First-principles data

The recoil ejection of S from the surface of initially bare Mo(100), then modified (added S: 15.2 per nm²) (kick along the outward normal to the S atom, which has 3 S-Mo bonds to the surface and is outermost, 0.79 nm² cell at 0 K) was studied in r²SCAN molecular dynamics (remark: this method missed its lab check on differences between elements' cohesive energies; from the kinematics of one elastic head-on hit from behind, so not a sputtering threshold), where its minimum incident He ion energy to reach the recoil threshold equals 15.7 eV, its minimum incident Ne ion energy to reach the recoil threshold equals 6.54 eV, its minimum incident Ar ion energy to reach the recoil threshold equals 6.27 eV, its minimum incident Kr ion energy to reach the recoil threshold equals 7.74 eV, its minimum incident Xe ion energy to reach the recoil threshold equals 9.82 eV and its threshold electron energy for knock-on ejection equals 83.7 keV.
Substitutional Li on the Zn site at the S-core 30° Shockley partial in ZnS [F-43m] (Burgers vector 1/6⟨112⟩, line along ⟨110⟩, glide plane (111), core structure: glide set, unreconstructed, one defect per 15.2 Å of line) was studied in r2SCAN meta-GGA (remark: this method missed its lab check in Si; the clean core has a lower form, which was corrected for; includes the potential of a charged line, which depends on the cell), where its binding energy to the dislocation (positive = attractive) at a Fermi level 0.99 eV above the VBM equals 0.42 eV and its binding energy to the dislocation (positive = attractive) at a Fermi level 2.47 eV above the VBM equals -0.17 eV.
Within DFT (PBEsol), the band of the O-H stretch of weakly hydrogen-bonded OH bonded to Si (the higher in wavenumber of 2 such; 3 modes per cell) at the reacting site before the step O-H* + HfI4 → O-HfI3* + HI on Q³ α-cristobalite SiO2(101) surface (4.9 SiOH nm⁻²) (1.6 nm² cell) is found to have a mean bond distance of the stretching bonds of 0.979 Å.
Be_Ga–Ca_Ga in hexagonal GaN (net spin 0 μB at charge 0 and 1 μB at charge -1) was studied in HSE06 hybrid DFT (remark: the carrier changes its orbital on the way; one vibration describes it poorly; such barriers missed their lab check, and real ones can be far lower), where its classical hole capture barrier at charge -1 from the configuration coordinate diagram equals 0.39 eV.
Mg on Hf's site next to a vacancy of O in monoclinic HfO2 [P21/c] (on the O site with 3 Hf neighbours at a mean 2.08 Å, net spin 0 μB at charge +2 and 1 μB at charge +1) was studied in r2SCAN meta-GGA (remark: one charge is never the lowest (negative U); such energies were too low in their lab check), where its vertical emission energy for radiative capture of an electron by the defect in charge state +2 equals 0.61 eV.
Sulfur atoms randomly occupying ruthenium lattice sites in Ru [P6_3/mmc] (3.1 per 100 lattice sites) was studied in DFT (PBEsol), where its typical S–S nearest-neighbor distance equals 3.73 Å, its typical distance d(S–Ru) to the closest Ru atom equals 2.34 Å and its typical Ru–Ru nearest-neighbor distance equals 2.61 Å.
Within harmonic transition-state theory on optB88-vdW//rev-vdW-DF2, AlH(CH3)2* → AlH(CH3)* + CH3* on F-precovered (11.9 nm⁻²) Al/Rh-terminated RhAl(110) (1.01 nm² cell) (remark: the same calculation in rev-vdW-DF2 missed its lab check on clean surfaces' barriers; the surface itself rearranges; an adsorbed state may be short-lived; it may split as it lands; the layer has a lower arrangement that the search missed; may include a further rebuilding of the surface; may be too fast, as any rise to the separated fragments isn't counted) is found to have a log10 k_f(200 °C) in s⁻¹ of 10.9, a log10 k_f(300 °C) in s⁻¹ of 11.3 and a log10 k_f(400 °C) in s⁻¹ of 11.5.
an antiparallel bilayer of CdI2-type ZnI2 sliding from AbC AcB to AbC BaC stacking (sites lettered from the bottom, anions in capitals) was studied in r²SCAN+rVV10 (remark: not checked against measurements; rough, as the fitted sliding curve is poor), where its shear domain wall energy (Frenkel-Kontorova model) equals 0.379 eV/nm, its tensile domain wall energy (Frenkel-Kontorova model) equals 0.719 eV/nm and its width of a tensile domain wall in the Frenkel–Kontorova model equals 5.57 nm.
The reaction GeH3CH3(g) → GeH2CH3* + H* (dissociative adsorption) at the two atoms of one dimer (bare Ge and bare Ge) on clean Ge(001)-(2×1) surface (2.56 nm² cell) was studied in r²SCAN+rVV10 (remark: this method missed its lab check on barriers), where its barrier height referenced to the adsorbed state equals 0.64 eV, its transition state energy with respect to the isolated reactants equals 0.07 eV, its reverse activation energy equals 1.83 eV and its max(E_j − E_i) over all states i and later states j of the reaction path equals 0.64 eV.
Ni on Si's site in 3C-SiC [F-43m] (3C polytype, charge -1, spin 3/2, about Td symmetry, nucleus: Si with 4 C at 1.85 to 1.90 Å, 3.07 Å from the atom with the most spin, mean of 12 alike) was studied in r²SCAN on HSE06 geometries (remark: the isotropic part lacks core polarization), where its isotropic HFCC of ²⁹Si equals -0.08 MHz and its ²⁹Si dipolar hyperfine coupling T (A∥ = a_iso + 2T) equals -0.39 MHz.
Within HSE06 hybrid DFT, Mg on Si's site next to Si on N's site in beta-Si3N4 [P63/m] (charge 0, spin 1/2, on the N site with 3 Si at a mean 1.73 Å, about Cs symmetry, nucleus: Si with 3 N at 1.87 to 1.99 Å, part of the defect, 4.6 Å from the atom with the most spin) is found to have a spin-up minus spin-down electron count in the atom's Voronoi cell of 0.001 electrons.
the gas-phase reaction Hf(CH3)2Cp2 + SiCl(OSiH3)3 → Hf(CH3)2CpCl + Si(OSiH3)3(cyclo[CHCHCHCHCH]) (second reactant: a molecular model of a chloride; surface modeled: silica) was studied in ωB97X-D3(BJ), where its length of the reacting Hf–C bond in the first reactant equals 2.50 Å, its Mayer bond order of the first reactant's reacting hafnium–carbon bond equals 1.67, its q(Hf) (Hirshfeld, reactant 1) equals 0.53 e, its R_Si–Cl (reacting bond in reactant 2) equals 2.06 Å, its Mayer's bond order for the reacting silicon-chlorine bond in the second-listed reactant equals 1.12 and its reaction-site Si charge in the second reactant from Hirshfeld population analysis equals 0.57 e.
Mo2C [Pbcn] (ζ-Fe2N-type structure, axes a < c < b, in shear on (100) along [001], other stresses relaxed) was studied in DFT (PBEsol), where its τ_true(γ = 17.5%) equals 22.5 GPa and its τ_true(γ = 21%) equals 21.9 GPa.
Within DD-r²SCAN, Zn_Si–O_i in diamond cubic Si (net spin 1 μB at charge -1 and 0 μB at charge -2) (remark: the pair isn't bound at some charges; one vibration describes it poorly; such values missed their lab check) is found to have an electron–phonon coupling strength (Huang–Rhys factor) in charge state -1, from the geometry of charge state -2 of 15, a ħΩ (charge -1, -1/-2 configuration coordinate) of 22 meV, an electron–phonon coupling strength (Huang–Rhys factor) in charge state -2, from the geometry of charge state -1 of 12, a ħΩ (charge -2, -1/-2 configuration coordinate) of 25 meV and a PL FWHM (0 K, hole capture, initial charge -2) of 0.11 eV.
an antiparallel ZnBr2/SnSe2 heterobilayer (CdI2-type ZnBr2 on top) in AbC BaC stacking (sites lettered from the bottom, anions in capitals, strained to a common lattice) was studied in HSE06 on r²SCAN+rVV10 geometries (remark: not checked against measurements), where its theoretical energy band gap equals 1.4 eV.
A Ru_i center in NiSi2 [Fm-3m] was studied in optB86b-vdW on r²SCAN geometries (remark: not checked against measurements; it pushes an atom of Ni off its site), where its heat of solution of Ru from bulk ruthenium equals 0.32 eV.
Within r²SCAN with half a core hole, an O atom (of a hydroxyl; neighbours In at 2.09 Å (which has 6 O), In at 2.19 Å (5 O); H at 0.976 Å; 0.98 Å from the defect) at interstitial H (charge +1; as a hydroxyl; nearest metals Zn at 2.5 Å, In at 2.6 Å, In at 2.6 Å, In at 3.3 Å and Zn at 3.4 Å) in amorphous 4:1:1 indium-gallium-zinc oxide (1 eV broadening, energy scale calibrated to ZnO's measured peak) (remark: not checked against measurements; a learned potential made the glass) is found to have a cross section at the 1st of 2 maxima in the O K-edge NEXAFS spectrum of 0.84 Mb and an O K-edge XAS peak cross-section (peak 2 of 2) of 1.43 Mb.
Within RPBE//rev-vdW-DF2, the reaction Rh(CH2CHCHCH2)(Cp)* → Rh(CH2CHCHCH)(Cp)* + H* on Rh(111) precovered with 7.6 CO per nm² (1.57 nm² cell) (remark: only an estimate, as no saddle converged; it binds differently on the clean surface) is found to have an E_TS(covered) − E_TS(clean), both relative to the gas phase of 1.78 eV.
Within r2SCAN meta-GGA, Cl_O–N_O in sapphire (Al2O3) (in its lowest form at each charge) (remark: not checked against measurements) is found to have a minimum principal component of the elastic dipole tensor, charge state +2, Fermi level at the valence band maximum (positive for expansion) of 13.5 eV, an elastic dipole tensor, middle principal component, q = +2, E_F at VBM, positive if the defect expands the lattice of 19.1 eV and a largest principal value of the elastic dipole tensor in charge state +2 with the Fermi level at the VBM (positive for lattice expansion) of 37.6 eV.
Within HSE06-D3(BJ) on r²SCAN+rVV10 geometries, ZrSSe(Se-Zr-S)/HfSe2 in AbC CbA stacking, ZrSSe on top and its atoms listed from the bottom (sites lettered from the bottom, anions in capitals, strained to a common lattice) (remark: not checked against measurements) is found to have an electrostatic potential step Δφ across the slab (vacuum above minus below) of 48.1 mV.
the Σ59 (553)[1-10] symmetric tilt grain boundary in fcc Cu (pulled along its normal at 0 K with the lateral lattice held, 50-site bicrystal 2.5 Å across at its narrowest with boundaries 12 Å apart, 450 eV cutoff, strain counted from the clean bicrystal's length) was studied in r2SCAN meta-GGA, where its most-stretched Cu–Cu bond length at 0% strain equals 2.59 Å and its largest inscribed sphere radius at 0% strain, with atoms treated as points equals 2.0 Å.
Within HISS, O vacancy close to the Si(001)/SiO2 interface (5.3 Å into the amorphous SiO2 from interface 1) (remark: one site in one model; a metastable level in HSE06; the same calculation in HSE06 missed its lab check) is found to have an ε(+2/+1) − E_VBM, Si of 0.19 eV.
Within PW6B95-D3(BJ)//ωB97X-D3(BJ), the reactant complex of the gas-phase ligand exchange WH3Cl2 + BH3 → WH4Cl + BH2Cl (doublet) (remark: not checked against measurements; a structure keeps a stray imaginary mode; strong spin-orbit coupling is left out) is found to have an enthalpy minus the summed enthalpies of the isolated reactants, all at 298 K of -158.1 kJ/mol.
Within PBE0-D3(BJ) on r²SCAN+rVV10 geometries, the reaction Ge-Ge + HF → Ge-F + H-Ge of one molecule with one Ge-Ge bond in glassy GeSe (at the bond with the lowest transition state found) (remark: barely checked against measurements; a learned potential made the glass; probably about 0.2 eV too low, to judge by coupled cluster on molecules) is found to have an energy barrier relative to the most stable pre-reaction complex at the bond of 0.70 eV.
A C atom (bonded to H and 2 C, and to Al of the surface; C-C 1.41 to 1.48 Å, C-surface Al 2.14 Å) of adsorbed Pt(MeCp)Me3 (with a ligand detached from its metal) on clean AlN(10-10) surface (coverage 1.08 per nm²) was studied in r²SCAN+rVV10 (remark: partly dissociated, with a bond stretched by over 18%), where its C-H bond distance equals 1.09 Å and its perpendicular height above the outermost heavy atom of the adsorbate-free substrate equals 1.9 Å.
N on Si's site near the interface of pseudomorphic Si0.5Ge0.5 on Si(001) (3.1 Å into the Si from interface 1) was studied in TASK (remark: one site in one model; the same calculation in HSE06 missed its lab check), where its (0/-1) charge transition level above the VBM of Si0.5Ge0.5 equals 0.29 eV.
One impact of a neutral 25 eV Ne atom on monolayer of MoS2 (incident along the normal, on a line that passes 1.44 Å from S at the top and 1.89 Å from S at the top, slab at 0 K, at the moment of the greatest force on the projectile) was studied in PBEsol on r²SCAN geometries (remark: not checked against measurements; one trajectory, not a mean), where its potential energy relative to the slab at rest and the projectile at infinity equals 7.04 eV.
Within optB88-vdW//rev-vdW-DF2, cyclo[CH2CH2CH2CH2CH2]* on Pt(111) (remark: the same calculation in rev-vdW-DF2 missed its lab check) is found to have a chemisorption or physisorption energy (negative if bound) of -0.73 eV and a formation energy relative to CH4(g) and H2(g) of 2.75 eV.
Within LAK on r²SCAN geometries, a Zn atom (bonded to 4 O; 2.98 Å from the defect) at interstitial H (charge -1; as a hydroxyl; nearest metals Ga at 2.5 Å, Zn at 2.6 Å, Zn at 2.6 Å, Zn at 2.9 Å and Ga at 2.9 Å) in amorphous 1:1:4 indium-gallium-zinc oxide (remark: such values missed their lab check; a learned potential made the glass; it may ionize in a larger cell; metals trap two of the electrons, and in HSE06 such forms are almost never as stable as charge +1) is found to have a ⁶⁷Zn quadrupolar coupling constant C_Q of 15.4 MHz.
Within rev-vdW-DF2, Hf substituting for one Ti atom in the outermost layer of the Si/Ti-terminated C54-TiSi2(131) surface (axes a < b < c) is found to have a signed vertical distance of Hf above the clean slab's top atoms of 0.09 Å, a Hf displacement from the ideal lattice site of 0.14 Å, a shortest Hf–Si distance of 2.63 Å, a shortest Hf–Ti distance of 3.18 Å, an atoms-in-molecules (AIM) charge of hafnium of 1.18 e and a maximum host-atom displacement of 0.09 Å.
Within r²SCAN on HSE06 geometries, C_O–Ga_In in c-In2O3 (charge +3, spin 1/2, on the In site with 6 O at a mean 2.19 Å, about C1 symmetry) (remark: probably depends on the cell's size) is found to have a total carbon spin population of 0.02 electrons, a total gallium spin population of 0.02 electrons, a total indium spin population of 0.42 electrons and a total oxygen spin population of 0.54 electrons.
the aqueous oxidation of the Si-Si bond of SiF3-SiF3 (a cluster model of silicon) by H2O2 (3 further explicit waters, etchant at 1 mol/L, multistep oxidation) was studied in r²SCAN-D4/SMD//B3LYP-D4 (remark: this method missed its lab check; no saddle was found, so a constrained structure stands in for it), where its Gibbs energy of the sixth activated complex (Si-O cleavage) minus the summed Gibbs energies of the isolated reactants at 25 °C equals -5.1 kJ/mol.